Simulation summary

[hybrid DFT (HSE06)] 4H-silicon carbide, Si-on-C antisite next to a Ti-on-Si substitution, 4H polytype, charge -1, spin 1/2, on the quasi-cubic site of C and the quasi-cubic site of Si, about Cs symmetry, nucleus: Si with 4 C at 1.83 to 1.95 Å and 1 Ti at 2.64 Å, 2.64 Å from the atom with the most spin, mean of 2 alike (remark: rough, as it's sensitive to the k-mesh; the isotropic part lacks core polarization): ²⁹Si A-tensor principal component of least magnitude = -8.47 MHz, ²⁹Si principal hyperfine coupling constant (intermediate in magnitude) = -9.21 MHz, largest-magnitude principal component of A(²⁹Si) = -11.1 MHz
[hybrid DFT (HSE06)] diamond cubic silicon (space group Fd-3m), substitutional Cl dopant, charge 0, spin 1/2, about C1 symmetry, nucleus: Si with 4 Si at 2.35 to 2.36 Å, 6.81 Å from the atom with the most spin (remark: may be spin-contaminated; rough, as it's sensitive to the k-mesh; the isotropic part lacks core polarization): ²⁹Si A-tensor principal component of least magnitude = 36.3 MHz, ²⁹Si principal hyperfine coupling constant (intermediate in magnitude) = 38.6 MHz, largest-magnitude principal component of A(²⁹Si) = 45.2 MHz
[hybrid DFT (HSE06)] hafnium silicate (space group I4_1/amd), B-on-Si substitution next to a Si-on-Hf antisite, charge 0, spin 1/2, about C1 symmetry, nucleus: Si with 5 O at 1.68 to 1.86 Å, part of the defect, 1.68 Å from the atom with the most spin (remark: a lower, rearranged state exists; the isotropic part lacks core polarization): ²⁹Si A-tensor principal component of least magnitude = 38.3 MHz, ²⁹Si principal hyperfine coupling constant (intermediate in magnitude) = 39.3 MHz, largest-magnitude principal component of A(²⁹Si) = 41.7 MHz
[hybrid DFT (HSE06)] sinoite (disilicon dinitride oxide), Mn-on-Si substitution, charge -2, spin 5/2, about C1 symmetry, nucleus: Si with 1 O at 1.56 Å and 3 N at 1.75 Å, 3.13 Å from the atom with the most spin (remark: the isotropic part lacks core polarization): ²⁹Si A-tensor principal component of least magnitude = -4.37 MHz, ²⁹Si principal hyperfine coupling constant (intermediate in magnitude) = -4.41 MHz, largest-magnitude principal component of A(²⁹Si) = -5.94 MHz
[hybrid DFT (HSE06)] beta-silicon nitride, interstitial Ir atom, charge -2, spin 1/2, about C3h symmetry, nucleus: Si with 4 N at 1.78 to 1.86 Å and 1 Ir at 2.45 Å, 2.45 Å from the atom with the most spin, mean of 3 alike (remark: this charge is never the stable one; the isotropic part lacks core polarization): ²⁹Si A-tensor principal component of least magnitude = -2.59 MHz, ²⁹Si principal hyperfine coupling constant (intermediate in magnitude) = -2.70 MHz, largest-magnitude principal component of A(²⁹Si) = -16.9 MHz